Calculations on the neutral v_C defect in YC₃O₆H₃ [R3m] (26-atom cell, from the pure elements) with HSE06 yield a defect formation energy of 4.91 eV.

Calculations on the neutral Co_Ge defect (next to 3 Co, 2 Ge and 6 Pd) in PdCoGe [P6̄2m] (27-atom cell, from the pure elements) with r²SCAN+rVV10 (remark: not the ground state; doubtful: it includes the strain energy of another functional's geometry) yield a defect formation energy of 1.17 eV.

Calculations on the neutral Rb_Cs defect in Cs₂RbGaF₆ [Fm3̄m] (40-atom cell, from the pure elements) with HSE06 (remark: doubtful: it includes the strain energy of another functional's geometry) yield a defect formation energy of 0.12 eV.

With PET-MAD-S 1.6 (machine-learned potential), we obtain for the neutral Zr_Ga defect in ZrCuGa [F4̄3m] (48-atom cell, from the pure elements) a defect formation energy of 3.03 eV.

With mBEEF, we obtain for the neutral Va_Sb defect (3-fold site) in kagome metal KV₃Sb₅ (27-atom cell, from the pure elements) (remark: doubtful: it includes the strain energy of another functional's geometry) a defect formation energy of 1.12 eV.

With optB86b-vdW, we obtain for the neutral Va_Ir defect (next to 12 Ir) in VIr₇ [Fm3̄m] (32-atom cell, Ir-rich) (remark: doubtful: it includes the strain energy of another functional's geometry) a defect formation energy of 2.04 eV.

Calculations on the neutral v_W defect (next to 7 Nb and 1 W) in Nb₁₃W₃ [Amm2] (32-atom cell, Nb-rich) with r²SCAN yield a defect formation energy of 2.81 eV.

Calculations on the neutral v_Ni defect in CrNi₂ [I4/mmm] (27-atom cell, Ni-rich) with PET-OMat-S (machine-learned potential) yield a defect formation energy of 1.96 eV.

With SOGGA, we obtain for a neutral Ni vacancy (site 3 of 3) in Fe2CoNi5 [Pbam] (32-atom cell, from the pure elements) (remark: doubtful: it includes the strain energy of another functional's geometry) a defect formation energy of 2.27 eV.

Calculations on a neutral F vacancy (11-fold site) in Pb4F7I [Cmcm] (24-atom cell, from the pure elements) with PBEsol yield a defect formation energy of 4.86 eV.

Calculations on the neutral As_Sb defect in Al₄P₂AsSb [Amm2] (48-atom cell, from the pure elements) with PBEsol yield a defect formation energy of -0.99 eV.

With r²SCAN, we obtain for a neutral Ru-on-Cu antisite in Hf3RuCu2 [P4/mmm] (24-atom cell, from the pure elements) a defect formation energy of -1.65 eV.

Calculations on a neutral Pd-on-Zr antisite in ZrPdAs [P31m] (27-atom cell, from the pure elements) with HSE06 (remark: doubtful: it includes the strain energy of another functional's geometry) yield a defect formation energy of 0.84 eV.

With r²SCAN, we obtain for the neutral v_N defect (next to 3 Hf and 3 Zr) in HfZrMoN₃ [P6̄m2] (48-atom cell, from the pure elements) a defect formation energy of 3.62 eV.

With PBEsol, we obtain for the neutral v_Ga defect (10-fold site) in YGa₃Al₂ [P3̄m1] (36-atom cell, from the pure elements) (remark: doubtful) a defect formation energy of 1.64 eV.

Calculations on a neutral In vacancy (site 2 of 3) in In3GaP4 [I212121] (32-atom cell, from the pure elements) with PBEsol+D3(BJ) (remark: doubtful: it includes the strain energy of another functional's geometry) yield a defect formation energy of 4.20 eV.

Calculations on the neutral P_Al defect (site 1 of 5) in ordered AlP₀.₇₅As₀.₂₅ [Amm2] (32-atom cell, from the pure elements) with PBEsol+D3(BJ) (remark: doubtful: it includes the strain energy of another functional's geometry) yield a defect formation energy of 2.81 eV.

Calculations on a neutral Cd vacancy (next to 4 Se) in Cd2Zn3SSe4 [R3m] (30-atom cell, from the pure elements) with BEEF-vdW (remark: doubtful: it includes the strain energy of another functional's geometry) yield a defect formation energy of 2.37 eV.

Calculations on a neutral Au-on-Nb antisite in NbCo4Au [F-43m] (24-atom cell, from the pure elements) with PBEsol yield a defect formation energy of 2.54 eV.

With HSE06, we obtain for the neutral v_N defect (site 3 of 4) in Zr₈CN₇ [P4/mmm] (32-atom cell, from the pure elements) (remark: doubtful: it includes the strain energy of another functional's geometry) a defect formation energy of 3.44 eV.

Calculations on a neutral Pt vacancy in Y2PtAl6Ge4 [R-3m] (52-atom cell, from the pure elements) with PBEsol yield a defect formation energy of 4.48 eV.

Calculations on the neutral v_Cd defect (site 3 of 3) in MgCd₃Zn₂O₆ [Pm] (24-atom cell, from the pure elements) with SevenNet-0 (machine-learned potential) yield a defect formation energy of 4.57 eV.

With r²SCAN, we obtain for a neutral Sn-on-Ge antisite (site 2 of 6) in SnGe3 [P3m1] (32-atom cell, Sn-rich) a defect formation energy of 0.23 eV.

With PBEsol, we obtain for a neutral As interstitial in ZnMnAsO [P4mm] (32-atom cell, from the pure elements) (remark: doubtful) a defect formation energy of 0.65 eV.